First-principles data

Crystal, System, Method, d_C–C of the adsorbed species [Å], d_C–O of the adsorbed species [Å]
CH3CH(CH3)OH on CH2CHCH2-precovered Rh(111) (3.0 CH2CHCH2/nm²), slab cell with a surface area of 1.01 nm², rev-vdW-DF2, 1.52, 1.44